Q: What does RPBE//rev-vdW-DF2 give for AlH adsorbed on Co(0001) (remark: the same calculation in rev-vdW-DF2 missed its lab check)?
A: The formation energy (against Al(s) and H2(g)) is -0.48 eV.

Task: estimate the PBEsol + non-self-consistent spin-orbit coupling on rescaled r²SCAN geometries result for a suspended (100)-oriented film, 1.11 nm in thickness, of W (Im$\bar{3}$m) (7-monolayer film, J ∥ [001], 300 K) (remark: not checked against measurements; the relaxation wasn't fully converged; functionals differ widely on its moments).
Answer: ballistic conductance per width (Fermi level shifted by -0.2 eV) 7.46 G₀/nm, ballistic conductance per width (Fermi level shifted by -0.1 eV) 8.87 G₀/nm, ballistic conductance per width (Fermi level shifted by +0.1 eV) 8.98 G₀/nm and ballistic conductance per width (Fermi level shifted by +0.2 eV) 10.4 G₀/nm

Q: What does r²SCAN-D4/SMD//B3LYP-D4 give for H$_3$PO$_4$-facilitated water attack on cluster-modeled SiCN (Si(NH$_2$)$_3$-NHCH$_3$) with Si-N bond rupture in an aqueous medium (associative attack at 1 molar etchant, with 3 more water molecules included explicitly) (remark: this method missed its lab check; the change with temperature is unreliable; probably overstates the barrier, as another protonated group would leave first; another path, with a much lower barrier, may be taken instead; ωB97M-V's Si-N barriers are far below those from measured etch rates)?
A: The log10 of the Eyring rate per bond in s⁻¹ (80 °C, 1 mol/L of etchant) is 6.3 and the log10 of the Eyring rate per bond in s⁻¹ (160 °C, 1 mol/L of etchant) is 7.7.

Task: estimate the r²SCAN result for a Zr self-interstitial in Zr-Al compound ZrAl (Cmcm) (remark: this method missed its lab check on diffusion in compounds; its lowest form is Zr on Al's site plus Al interstitial).
Answer: migration barrier (along a) 1.24 eV, activation energy of diffusion, formation plus migration (along a, stoichiometric crystal at 300 °C) 4.84 eV, migration barrier counted from the lowest metastable state on its path (along a) 0.94 eV, migration barrier (along b) 1.31 eV, activation energy of diffusion, formation plus migration (along b, stoichiometric crystal at 300 °C) 4.91 eV and migration barrier counted from the lowest metastable state on its path (along b) 1.01 eV

Task: estimate the CCSD(T)//ωB97X-D3(BJ) result for the gas-phase dissociative ionization e⁻ + SeO2Br2 → SeOBr2⁺ + O + 2 e⁻ (remark: not checked against measurements).
Answer: thermochemical threshold energy at 0 K 12.79 eV

Task: estimate the r²SCAN result for an O vacancy in a stack of monoclinic HfO$_2$(001) sandwiched between TiN(111) electrodes (distance to the outermost electrode plane 2.1 Å, interface 1, neighbours: 2 Hf, 1 Ti, sheet density 6.3×10¹³ cm⁻²) (remark: one site in one model; only its sign was checked against measurements).
Answer: shift of the electron barrier (positive if the effective work function rises) -0.04 eV

Q: What does r²SCAN give for the O-site F dopant in a-InGaZnO$_4$ (3 K/ps quench) (remark: a learned potential made the glass; not checked against measurements; some sites trap no further electrons; some of its traps are shallow in r2SCAN, and may ionise in a larger cell)?
A: The standard deviation over sites of the transition level (+1/-1) is 0.24 eV.

Task: estimate the r²SCAN result for Rh substituted at the Ti position in non-crystalline Ru$_{50}$Ti$_{50}$ (site-averaged) (remark: not checked against measurements; a learned potential made the glass; only 1 site gave a value).
Answer: substitution energy (against bulk Rh and bulk Ti) 0.40 eV

Q: What does RPA+rSE@PBEsol//r²SCAN+rVV10 give for EtSH adsorbed on β-Si3N4(0001) with 6.0 F and 6.0 NH per nm² (coverage 0.67 per nm², intact) (remark: not checked against measurements)?
A: The adsorption energy (negative if bound) is -0.43 eV.

Task: estimate the ωB97M-V/SMD//B3LYP-D4 result for the second transition state in the aqueous cleavage of the Si-O bond of Si(OSiH3)2(CH3)-OSiH3 (a cluster model of a low-k organosilicate) by HF (3 further explicit waters, etchant at 1 mol/L, associative path; at this point: Si-O breaks and H transfer).
Answer: Si-O Wiberg bond order (bond to the leaving group) 0.42, intrinsic atomic orbital charge on the central Si 1.80 e and intrinsic atomic orbital charge on the leaving O -0.93 e

Q: What does r²SCAN+rVV10 give for the reaction Si2Cl6(g) + H* → SiCl3* + SiHCl3(g) (exchange with a surface group; the two bonds swap partners) at a surface Ge atom next to Si on H-covered Si(001)-2×1 (2.36 nm² cell) (remark: not checked against measurements; a lower path may exist)?
A: The activation barrier (from the adsorbed state) is 2.32 eV, the transition-state energy (relative to the separated reactants) is 1.84 eV, the reverse barrier (from the adsorbed products) is 2.79 eV and the overall barrier (largest rise from any state to a later one, desorption included) is 2.32 eV.

Q: What does transition-state theory on ωB97M(2)//PBE0-D3(BJ) give for the gas-phase reaction HfCp2(OtBu)2 → HfCp2(OH)(OtBu) + Me2C=CH2 (remark: not checked against measurements)?
A: The log10 of the high-pressure rate constant in s⁻¹ (200 °C) is -14.6, the log10 of the high-pressure rate constant in s⁻¹ (300 °C) is -9.7 and the log10 of the high-pressure rate constant in s⁻¹ (400 °C) is -6.2.

Q: What does HSE06 on r²SCAN+rVV10 geometries give for wurtzite GaN with Lu on 16.7% of the cation sites ((0001) film at +2% biaxial strain, one quasi-random Ga40Lu8N48 cell, lowest unconstrained path found for polarization reversal in 48 formula units) (remark: not checked against measurements)?
A: The switching barrier is 81.8 meV per formula unit.

Q: What does PBEsol ΔSCF on r²SCAN+rVV10 geometries give for a surface Al atom (bonded to F and 4 O, and to S of the adsorbate; 1.7 Å below the adsorbate-free surface's top heavy atom) beside intact adsorbed EtSH on a-Al$_2$O$_3$ (7.2 F/nm²) (adsorbate coverage of 0.90 per nm²) (remark: its lab check passed, but had no case like this; one small patch, and a learned potential made the glass; the surface is metastable, as it has a lower form; its calibration, in a metal, may not carry over; a bond of the surface opens)?
A: The core-level Al 2p3/2 binding energy (from the vacuum level of the adsorbate-free surface, calibrated to one measured line) is 81.27 eV.

Task: estimate the scalar-relativistic Hartree-Fock result for an isolated neutral Sc–Kr atom pair (lowest state found, impact parameter b = 0, vs. E$_{cm}$) (remark: not checked against measurements).
Answer: distance of closest approach (at 1000 eV) 0.550 Å and distance of closest approach (at 3000 eV) 0.3807 Å

Task: estimate the HSE06 on r²SCAN geometries result for InGaZnO4 (R3m) with Ce on 25% of the Ga sites (3.1×10²¹ cm⁻³) (crystal with Ga and Zn in separate layers, periodic array of neutral dopants, at the undoped r2SCAN lattice, no spin-orbit coupling) (remark: not checked against measurements).
Answer: computed mean energy of the majority-spin impurity band in the gap (above the valence band edge) 2.90 eV, computed bottom of the majority-spin impurity band in the gap (above the valence band edge) 2.42 eV, computed top of the majority-spin impurity band in the gap (above the valence band edge) 3.03 eV, filling of the majority-spin impurity band in the gap 99 %, share on Ce of the majority-spin impurity band in the gap 88 % and share on Ce's neighbors of the majority-spin impurity band in the gap 1 %

Q: What does r²SCAN + SOC give for the calcium iridium boride CaIr$_2$B$_2$ (Fddd) (r2SCAN-optimized geometry with lattice parameters a < b < c)?
A: The ballistic conductance per area (across the (001) plane) is 0.114 ×10¹⁵ S/m², the ballistic conductance per area (across the (100) plane) is 0.148 ×10¹⁵ S/m², the ballistic conductance per area (across the (010) plane) is 0.232 ×10¹⁵ S/m², the ballistic conductance per area (across the (110) plane) is 0.179 ×10¹⁵ S/m², the ballistic conductance per area (across the (101) plane) is 0.158 ×10¹⁵ S/m² and the ballistic conductance per area (across the (011) plane) is 0.199 ×10¹⁵ S/m².

Task: estimate the transition-state theory on optB88-vdW//r²SCAN+rVV10 (no better than guessing on published processes) result for the initial uptake of dichlorobis(cyclopentadienyl)hafnium after the inhibitor acetic acid (100 Pa; a full layer wherever it stays) on bare W(110) versus amorphous Si$_3$N$_4$ with 4.3 NH$_2$ and 4.3 NH per nm² (p$_{precursor}$ = 10 Pa) (remark: r2SCAN+rVV10 missed its lab check on sticking probabilities; first steps on ideal surfaces, not a film's selectivity; one patch of a glass that a learned potential made; the limits are for a further step that takes 1 s or no time; the reference surface relaxed to a lower form; the slab has a lower form; this approach missed its lab check on selectivity; uptake on Si3N4 is rough; uptake on W(110) may be too low).
Answer: lower limit of log10 of the uptake rate on W(110) over that on Si3N4 (150 °C) -40.5, lower limit of log10 of the uptake rate on W(110) over that on Si3N4 (250 °C) -32.6, lower limit of log10 of the uptake rate on W(110) over that on Si3N4 (350 °C) -27.3, upper limit of log10 of the uptake rate on W(110) over that on Si3N4 (150 °C) -26.7, upper limit of log10 of the uptake rate on W(110) over that on Si3N4 (250 °C) -21.5 and upper limit of log10 of the uptake rate on W(110) over that on Si3N4 (350 °C) -17.9

Q: What does LAK on r²SCAN geometries give for an O atom (bonded to 2 Ga and 1 Zn; 2.87 Å from the defect) at an O vacancy holding one H (charge -1; as H on metal; the missing O was bonded to 2 Ga and 2 Zn; nearest metals Zn at 1.9 Å, Ga at 2.1 Å, Ga at 2.1 Å, Zn at 2.2 Å and Zn at 3.2 Å) in amorphous gallium-zinc oxide (1:1 Ga:Zn) (remark: such values missed their lab check; a learned potential made the glass; metals trap two of the electrons, and in HSE06 such forms are almost never as stable as charge +1)?
A: The quadrupole coupling C_Q of ¹⁷O is 5.59 MHz.

Task: estimate the ωB97X-D3(BJ) result for gaseous MgCl(SH)⁺ (doublet, cation of: chloro(sulfanyl)magnesium).
Answer: Mg-Cl distance 2.121 Å, Mg-S distance 2.503 Å and Cl-Mg-S angle 175 degrees

Q: What does optB88-vdW//rev-vdW-DF2 give for the step HCOOH* + Cl* → HCOO* + HCl* on Mo(110) with a preadsorbed Cl coverage of 8.0 nm⁻² (cell cross-section 1.12 nm^2) (remark: the same calculation in rev-vdW-DF2 missed its lab check on clean surfaces' barriers; the layer rearranges into a higher form than its reference, and a lower one may exist; the barrier may be far too high, as the path may not begin at the reactant's lowest pose)?
A: The activation barrier from the separately adsorbed reactants is 1.16 eV.

Q: What does rev-vdW-DF2 give for the reaction Ru(dmbd)* → Ru(CH3C(CH)C(CH2)CH3)* + H* on Ru/Si-terminated CsCl-type RuSi(110) (dmbd: 2,3-dimethylbutadiene)?
A: The C-H distance in the transition state (breaking bond) is 1.84 Å, the magnitude of the transition state's imaginary frequency (rigid slab) is 474 cm-1, the net Bader charge on the adsorbate in the transition state is -0.42 e and the zero-point correction to the forward barrier is -0.18 eV.

Q: What does r²SCAN+rVV10//rev-vdW-DF2 give for CHCC* → CHC* + C* on Al/Sc-terminated Al$_3$Sc(111) (remark: the same calculation in rev-vdW-DF2 missed its lab check; a much lower path may exist)?
A: The activation barrier from the adsorbed reactant is 1.23 eV.

Q: What does r²SCAN give for self-trapped holes (a peroxide at charge +2) in amorphous In-Ga-Zn oxide (In:Ga:Zn = 4:2:3) (on atoms within a few Å of an O site at the top of the valence band, originally bonded to Ga at 1.83 Å, Zn at 1.89 Å, Zn at 1.92 Å, Fermi level at the conduction band minimum, against the perfect film) (remark: a learned potential made the glass; not checked against measurements, and a related check on crystals missed; one site in one model; the holes would rather be in the valence band)?
A: The formation energy (charge +2) is 2.43 eV.

Task: estimate the harmonic transition-state theory on RPBE//rev-vdW-DF2 result for the reaction CH2OH* → HCHO* + H* on Ni/Si-terminated NiSi(111).
Answer: log10 of the forward rate constant in s⁻¹ (200 °C) 9.5, log10 of the forward rate constant in s⁻¹ (300 °C) 10.1, log10 of the forward rate constant in s⁻¹ (400 °C) 10.5 and log10 of the backward rate constant in s⁻¹ (300 °C, per site at unit coverages) 0.7

Q: What does r²SCAN+rVV10 give for an F atom (bonded to C, and to Hf of the surface; one of 2 alike) of intact adsorbed octafluorocyclobutane on bare monoclinic HfO2(-111) (coverage 0.76 per nm²)?
A: The bond length F-C is 1.35 Å, the bond length F-Hf (to the surface) is 2.66 Å and the height above the adsorbate-free surface's top heavy atom is 1.6 Å.

Task: estimate the LDA on r²SCAN+rVV10 geometries result for a wurtzite Al$_{0.67}$Sc$_{0.33}$N(0001) film sandwiched between Ti-terminated TiN(111) electrodes under short-circuit conditions (8 cation planes thick, ordered alloy with zigzag chains of the rarer cation, rock-salt TiN strained to fit the film, abrupt single-domain model, with 1 N added for each outermost cation at its top interface) (remark: not checked against measurements; the electrode is strained by up to 5.6%; an electrode reconstructed).
Answer: difference between the polarities in the two interfaces' mean electron barrier (polarized up minus down) -0.45 eV and energy difference between the polarities (polarized up minus down) -3.62 J/m²

Q: What does r²SCAN+rVV10//PBE0-D3(BJ) give for the gas-phase reaction Al(N(CH3)2)2(EtCp) → AlH(N(CH3)2)(EtCp) + CH3NCH2 (remark: not checked against measurements)?
A: The reaction enthalpy at 298 K is 154.2 kJ/mol.

Task: estimate the rev-vdW-DF2 result for CHCCHCO* → CHCCH* + CO* on Rh(111).
Answer: C-C distance in the transition state (breaking bond) 1.77 Å, magnitude of the transition state's imaginary frequency (rigid slab) 443 cm-1, net Bader charge on the adsorbate in the transition state -0.44 e and zero-point correction to the forward barrier -0.05 eV

Q: What does RPBE//rev-vdW-DF2 give for the reaction CH3CH2CHC* → CH3CHCHC* + H* on Si-terminated Mo3Si(110) (remark: not checked against measurements)?
A: The reaction energy (each species adsorbed separately) is 0.44 eV.

Q: What does a collision-limit estimate on ωB97M(2)//PBE0-D3(BJ) give for the gas-phase reaction NbF5(NH3) → NbF5 + NH3 (remark: not checked against measurements)?
A: The log10 of an upper bound on the high-pressure rate constant in s⁻¹ (200 °C) is 4.5, the log10 of an upper bound on the high-pressure rate constant in s⁻¹ (300 °C) is 6.8 and the log10 of an upper bound on the high-pressure rate constant in s⁻¹ (400 °C) is 8.3.

Task: estimate the PBE0-D3(BJ)//ωB97X-D3(BJ) result for gaseous Pb(OH)4 (name: tetrahydroxolead) (remark: not checked against measurements).
Answer: vertical ionization energy 10.84 eV, adiabatic ionization energy 10.18 eV, vertical electron affinity 1.40 eV, adiabatic electron affinity 2.25 eV and anion vertical detachment energy 3.37 eV